HSE06 gives MgTiCl6 (R-3) a ΔE<sub>f</sub> of -1.70 eV per atom.